Computed values

Bi₂SrBa₂ [P3̄m1, no. 164] was studied in r2SCAN, where its harmonic average of the effective mass of holes over crystal directions equals 0.226 m_0, its Hill shear modulus equals 10.89 GPa, its isotropic Young's modulus in the Voigt–Reuss–Hill (VRH) scheme equals 28.67 GPa, its second-order elastic constant C11 equals 42.12 GPa, its second-order elastic constant C12 equals 23.75 GPa and its second-order elastic constant C13 equals 17.12 GPa.
Within LAK, B substituting for O in LiNbO2 [P63/mmc] (1 in 16) is found to have a total magnetic moment per cell of 0.922 μB and a maximum local spin moment of 0.297 μB.
Within PBEsol+D3(BJ), Au₂C₃SeS₂ [P1̄, no. 2] (remark: doubtful: it includes the strain energy of another functional's geometry) is found to have an E_mix (ref. Au₂C₃S₃ and Au₂C₃Se₃, both P1̄) of -0.483 meV per atom.
Within LDA, silver at the rhodium position (AgRh) (next to 6 Al and 3 U) in AlRhU [P6̄2m, no. 189] (substituted fraction x = 1/9) (remark: doubtful: it includes the strain energy of another functional's geometry) is found to have a ΔE_sub of 2.19 eV.
Neutral copper on the aluminum site (CuAl) (site 1 of 6) in Al₆CuNi₃Ru₂ [P4mm, no. 99] (48 atoms per supercell) was studied in r2SCAN+SOC, where its density of states N(E) averaged over approximately E_F ± 0.4 eV equals 0.437 states/eV per atom.
the KCsSiH₆ (110) surface [F4̄3m, no. 216] (11.4 Å thick layer) was studied in PBEsol+D3(BJ), where its E_vac − E_CBM equals 1.87 eV.
Within r2SCAN+SOC, Al substituting for Si in Ti3Si [Cmcm] (1 in 8) is found to have a density of states N(E) averaged over approximately E_F ± 0.4 eV of 0.892 states/eV per atom.
the RhCrAs (101̄0) surface [P6̄2m, no. 189] (22.1 Å thick layer) was studied in MACE-MPA-0 (machine-learned potential) (remark: not the ground state), where its surface formation energy equals 1.20 J m-2.